HSE06 hybrid DFT predicts that Rh4FeSi2 (0001) [R-3m] (19.9 Å thick film) has a net spin moment of 0.7 μB/atom.

DFT-LDA gives MnTiO4 (001) [P2/c] (7.3 Å thick film) (remark: not the ground state) a net spin moment of 0.5 μB/atom.